Q: What does GGA-PBEsol give for HfCu$_3$ (Pm$\bar{3}$m) (remark: without LO-TO splitting)?
A: The highest zone-center phonon is 179 cm-1.

Task: estimate the r²SCAN result for GaAl$_2$Sb$_3$ (Imm2).
Answer: bulk modulus 55 GPa

Task: estimate the HSE06 result for magnetite (Fe3O4) (Fd-3m) (-1.5% uniaxial strain along [001]).
Answer: density of states within about 0.4 eV of the Fermi level 0.141 states/eV per atom, spin polarisation near the Fermi level -100 %, largest spin moment on one atom 4.012 μB, energy relative to the unstrained cell -2.016 meV/atom and uniaxial stress, positive in tension -2.295 GPa
Experiment gives unstrained Fe3O4 (Fd-3m) an ordered moment of 4 μB (powder, for Fe, 298 K, A (tetrahedral) site, room temperature uncertain).

Task: estimate the HSE06 result for Y6In2GaP3 (C2/m).
Answer: volume 26 Å³/atom

Task: estimate the r²SCAN result for Mg$_3$Ca (Pm$\bar{3}$m).
Answer: volume 27 Å³/atom

Q: What does LDA give for HfZrN2O (I4mm) (+1% uniaxial strain along [110])?
A: The energy relative to the unstrained cell is 1.235 meV/atom and the uniaxial stress, positive in tension is 2.370 GPa.

Q: What does GGA-PBEsol give for LaTaN2O (Pmc21)?
A: The lowest optical phonon at the zone centre (negative if imaginary) is 74.92 cm⁻¹, the mean electronic relative permittivity is 9.801, the mean lattice thermal conductivity at 300 K is 4.951 W/(m K), the mean lattice thermal conductivity at 300 K with a single isotope of each element is 4.953 W/(m K) and the long-wavelength refractive index (mean over directions) is 3.131.

Q: What does LDA give for Ni4Sn5Ge3 (P-43m) (+2.4% uniaxial strain along [001])?
A: The energy relative to the unstrained cell is 3.965 meV/atom and the uniaxial stress, positive in tension is 3.092 GPa.

Task: estimate the HSE06 result for GeSn$_2$Se$_6$ (C2/m) (remark: doubtful: it includes the strain energy of another functional's geometry).
Answer: formation energy -0.3 eV/atom

Task: estimate the r²SCAN result for BeNa$_2$SiSe$_4$ (I$\bar{4}$).
Answer: static dielectric constant 9

Task: estimate the DD-r2SCANH result for AgBSe2 (I-42d).
Answer: calculated band gap 2.8 eV

Task: estimate the OFR2 result for Mg$_3$Rh$_2$Au (Cmmm) (on the lattice of Mg3Rh2Ni).
Answer: density of states within about 0.2 eV of the Fermi level 0.221 states/eV per atom